Computed values

According to rev-vdW-DF2, an atom of hydrogen bound to the silicon-terminated (110) face of Mo<sub>3</sub>Si already covered with 4.4 chlorine atoms per square nanometer (in-plane cell area 1.35 nm²) (remark: this method missed its lab check on clean surfaces) has a ΔE<sub>form</sub>, H<sub>2</sub>(g) reference of -0.21 eV and an E<sub>ads</sub> − E<sub>ads</sub>(clean surface), positive if weaker of -0.12 eV.
At the HSE06 level, an added N atom (bonded to 1 Si at 1.70 Å, 2 Zn at 1.95 to 2.18 Å and 1 In at 2.15 Å; 0.2 Å into the amorphous InGaZnO4 from the interface) at an O vacancy with 2 N in place of 2 O beside it (charge +2; 1.1 Å into the amorphous InGaZnO4 from the interface) in a stack of amorphous SiO<sub>2</sub> film on amorphous InGaZnO<sub>4</sub> (remark: one small model of the interface; includes a wider rearrangement of the stack; an unsure alignment) shows an IAO partial charge on N in the ground state of -1.35 e.
At the r²SCAN ΔSCF on r²SCAN+rVV10 geometries level, an O atom (in C8H19HfO3; bonded to H and Hf, and to Hf of the surface) of the adsorbed product of the step O-Hf(OtBu)3* + H2O → O-Hf(OH)(OtBu)2* + tBuOH (earlier: Hf(OtBu)4 binds at O-H and loses OtBu as tBuOH) on hydroxyl-covered monoclinic HfO<sub>2</sub>(-111) with OH densities of 2.3 nm⁻² (terminal) and 2.3 nm⁻² (bridging) (surface concentration Γ = 0.76 nm⁻²) (remark: its lab check passed, but had no case like this; the product may have lower forms) shows a BE(O 1s) relative to E<sub>vac</sub> of the surface prior to adsorption (single-line experimental calibration) of 537.37 eV, an O 1s relative binding energy (substrate line set to zero) of 2.16 eV, an O 1s CLS in the initial-state approximation, relative to the substrate peak of 1.01 eV and a core-hole screening contribution to the O 1s BE shift relative to the substrate signal of 1.15 eV.
According to r²SCAN ΔSCF, an O atom (neighbours Ga at 1.81 Å (which has 4 O), Ga at 1.85 Å (4 O), In at 2.18 Å (5 O); 3.27 Å from the defect) at an O vacancy holding one H (charge +1; as H on metal; the missing O was bonded to 1 In and 2 Ga; nearest metals Ga at 1.6 Å, In at 2.3 Å, Ga at 2.7 Å, Ga at 2.9 Å and Ga at 3.2 Å) in a-In-Ga-O (cation ratio In:Ga = 1:5) (remark: not checked against measurements; a learned potential made the glass; includes a lasting rearrangement of the glass; without the cell's charged background, about 0.2 eV higher per unit of positive charge) has an O 1s core-level binding energy shift relative to the O average in the defect-free film of -0.28 eV.
According to rev-vdW-DF2, an ordered monolayer of the alcohol C10H5F17O (R-OH → RO* + H*, R = 1H,1H,2H,2H-perfluorodecyl, H* on a surface anion) on clean rutile GeO<sub>2</sub>(110) slab (2-molecule cell, 3.74 molecules/nm²) (remark: not checked against measurements; sensitive to the slab's thickness; protons moved, so the layer isn't quite the equation's product) has a reaction energy per molecule relative to the uncoated surface and gas-phase molecules (negative = favorable) of -2.07 eV and a monolayer formation energy per unit area from the uncoated surface and the gas (negative if favourable) of -7.7 eV/nm².
According to PBEsol ΔSCF on r²SCAN+rVV10 geometries, a C atom (in C2H4; bonded to 2 H and C, and to 2 Ta of the surface; one of 2 alike) of the adsorbed product of the step Et* → CH2=CH2* + H* (earlier: Et is adsorbed alone) on clean (110) surface of tantalum (surface concentration Γ = 0.81 nm⁻²) (remark: not checked against measurements; the product may have lower forms) has a vacuum-referenced C 1s binding-energy shift (work function of the adsorbate-free surface added) vs. gas-phase C<sub>2</sub>H<sub>6</sub> (C bonded to 3 H and C) of -1.64 eV.
According to PBEsol, the band of the Hf-O stretch of OH bonded to Hf (the 3rd highest in wavenumber of 3 such; one mode per cell) at the reacting site after the step O-Hf(C5H5)(OH)2* + H2O → O-Hf(OH)3* + CpH (earlier: HfCp(NMe2)3 binds at O-H and loses NMe2 as HNMe2, then H2O replaces the grafted group's NMe2 with OH, releasing HNMe2 (twice)) on α-cristobalite SiO2(101) with 4.9 single silanols per nm² (1.6 nm² cell) (remark: such values missed their lab check in r2SCAN+rVV10; the product may have lower forms; less sure, as it couples to atoms that were held) has a vibrational frequency in the harmonic approximation of 569 1/cm.
According to transition-state theory on r²SCAN+rVV10, the reaction N-H* + ZrCp(NMe2)3 → N-Zr(NMe2)3* + CpH (first ligand exchange) on β-Si3N4(0001) with 6.0 NH2 and 6.0 NH per nm² (1.50 nm² cell) (remark: this method missed its lab check on barriers; a higher saddle may lie on the way) has a log10 k for the surface reaction of the adsorbed reactant (k in s⁻¹, 100 °C) of -12.3, a log10 k for the surface reaction of the adsorbed reactant (k in s⁻¹, 200 °C) of -6.9, a log10 k for the surface reaction of the adsorbed reactant (k in s⁻¹, 300 °C) of -3.5 and a log10 k for the surface reaction of the adsorbed reactant (k in s⁻¹, 400 °C) of -1.0.
According to binary-encounter-Bethe (BEB) theory on Hartree-Fock orbitals with an ωB97M-V threshold, gaseous CrCp (name: (cyclopentadienyl)chromium) (remark: not checked against measurements) has an electron-impact total ionization cross section (TICS) at 8 eV of 0.427 Å².
According to r²SCAN+rVV10//rev-vdW-DF2, Ru(acac)3* ⟶ Ru(CH<sub>3</sub>C(O)CHC(CH<sub>2</sub>)O)(acac)2* + H* over Ru(0001) at a precoverage of 23.9 B nm⁻² (1.59 nm² cell, acac: acetylacetonate) (remark: the same calculation in rev-vdW-DF2 missed its lab check on clean surfaces' barriers; the surface itself rearranges; the layer rearranges into a lower form than its reference; the search may have missed a lower arrangement of the layer) has an activation energy from the adsorbed reactant of 1.35 eV, an apparent activation energy relative to the gas-phase reactant of -0.64 eV and a ΔE<sub>TS</sub> relative to the clean surface (gas-phase reference for both) of 3.10 eV.
At the r²SCAN level, an O vacancy near the interface of orthorhombic Hf0.5Zr0.5O2(100) on amorphous SiO2 (5.9 Å into the orthorhombic Hf0.5Zr0.5O2 from interface 1, total charge +2, reaction: H in the O vacancy + H on a nearby anion → the vacancy + H2) (remark: one path at one site in one model; the reactants have a lower arrangement; not checked against measurements) shows a forward activation energy of 0.86 eV and a ΔE<sub>rxn</sub> of 0.73 eV.
At the r²SCAN+rVV10//rev-vdW-DF2 level, the reaction Al(CH3CH(CH2)CH3)3(g) + 1/2 [Cu(iPr-amd)]2(g) → CuAl(s) + HiPr-amd(g) + 3 CH3C(CH2)CH3(g) + H2(g) (HiPr-amd: N,N'-diisopropylacetamidine, iPr-amd: N,N'-diisopropylacetamidinate) (remark: this method missed its lab check, putting depositions too far uphill) shows an E<sub>elec</sub>(products) − E<sub>elec</sub>(reactants) of 1.04 eV, a ΔG at 200 °C with each gas at 1 bar of -1.94 eV, a ΔG at 300 °C with each gas at 1 bar of -2.49 eV and a ΔG at 400 °C with each gas at 1 bar of -3.04 eV.